Calculated properties

We ran r²SCAN on the (010) surface of PrNiHg (space group Cmcm) (no spin) and found that its specific surface energy is 0.8 J/m^2.
When monoclinic SrBiO3 is calculated with DD-r²SCANH with spin-orbit coupling, the minimum direct energy gap less the fundamental gap with the dielectric-dependent hybrid DD-r²SCANH is 0.80 eV.
When orthorhombic SrCu2O3 (space group Cmmm) is calculated with r²SCAN+U, the net magnetization is 0.0 μB/atom.
We ran r²SCAN on an orthorhombic YCo3(001) slab (space group Cmcm) and found that its workfunction is 2.8 eV.
We ran r²SCAN on an orthorhombic BiGaO4(331) slab (space group Cmmm) and found that its specific surface energy is 0.8 J/m^2.
We ran r²SCAN+rVV10 on tetragonal V5Ge (space group P4_2/mmc) and found that its average volume per atom is 13 Å³ per atom.
When orthorhombic Ti2Nb3B6 (space group Cmmm) is calculated with the RPA on formation and cohesion (on r²SCAN's orbitals) (remark: from hcp Ti), the ΔEf^RPA is -0.89 eV atom⁻¹.
When a monoclinic SnI2Br2(100) slab (space group C2/c) is calculated with r²SCAN+rVV10, the ionization potential (IP) is 6.8 eV.